Calculated properties

Q: What does PBEsol give for ordered Ta1.5Nb0.5O5 in Pm, monoclinic?
A: The enthalpy of formation is -2.8 eV/atom.

Task: estimate the PBE result for a (100)-oriented HfO2 surface in P42/nmc, tetragonal (10.8 Å thick film).
Answer: calculated energy band gap 3.7 eV
Measurements on bulk HfO2 (phase not stated) find a band gap of 5.65 eV (300 K).